Simulation summary

* Y2MgZn4Al3 (P-4m2): r2SCAN closest Zn–Al contact distance 2.41 Å, closest Mg–Zn contact distance 2.61 Å, closest Y–Al contact distance 3.17 Å
* Ag2MnV2Se6 (C2/m): r2SCAN closest V–Se contact distance 2.45 Å, closest Ag–Se contact distance 2.49 Å, closest Mn–Se contact distance 2.49 Å
* Cu₆CoF₁₂ (P1̄): r2SCAN+U closest Cu–F contact distance 1.91 Å, closest Co–F contact distance 2.00 Å
* La₂CuMnS₅ (Cmc2₁): r2SCAN closest Cu–S contact distance 2.27 Å, closest Mn–S contact distance 2.38 Å, closest La–S contact distance 2.90 Å
* LaMg11Cu (C2/m): r2SCAN closest Mg–Cu contact distance 2.81 Å, dNN(Mg–Mg) 2.85 Å, closest La–Mg contact distance 3.57 Å
* C₂₇H₂₇NO₄ (P1): r2SCAN+rVV10 closest H–O contact distance 0.98 Å, closest H–N contact distance 1.01 Å, closest C–H contact distance 1.08 Å, closest C–O contact distance 1.21 Å, dNN(C–C) 1.39 Å
* Na₃Mn₂NpS₆ (C2/m): r2SCAN closest Mn–S contact distance 2.50 Å, closest Np–S contact distance 2.66 Å, closest Na–S contact distance 2.78 Å
* BiP3O9 (P21/c): r2SCAN closest P–O contact distance 1.48 Å, closest Bi–O contact distance 2.24 Å
* K₃Mn₂USe₆ (C2/m): r2SCAN+rVV10 closest Mn–Se contact distance 2.75 Å, closest U–Se contact distance 2.77 Å, closest K–Se contact distance 3.23 Å
* AlP₃N₃HBr₄Cl₆ (P1̄): r2SCAN+rVV10 closest N–H contact distance 1.04 Å, closest P–N contact distance 1.55 Å, closest P–Cl contact distance 1.96 Å, closest Al–Br contact distance 2.30 Å, closest H–Br contact distance 2.32 Å
* NpSbBr₆ (C2): r2SCAN+rVV10 closest Sb–Br contact distance 2.81 Å, closest Np–Br contact distance 2.89 Å
* AgCu3Co4O12 (Im-3): r2SCAN+U closest Cu–O contact distance 1.83 Å, closest Co–O contact distance 1.90 Å, closest Ag–O contact distance 2.55 Å
* C4H12GaNO (P21/c): r2SCAN+rVV10 closest H–C contact distance 1.09 Å, closest N–O contact distance 1.43 Å, closest Ga–O contact distance 1.90 Å
* Y₇Rh₂Pd₂ (Imm2): r2SCAN closest Y–Rh contact distance 2.83 Å, closest Y–Pd contact distance 2.87 Å
* SrAcAgTe₃ (P2₁/m): r2SCAN+rVV10 closest Ag–Te contact distance 2.90 Å, closest Ac–Te contact distance 3.25 Å, closest Sr–Te contact distance 3.39 Å
* Pr5Ga3 (I4/mcm): r2SCAN dNN(Ga–Ga) 3.09 Å, dNN(Pr–Pr) 3.09 Å, closest Pr–Ga contact distance 3.13 Å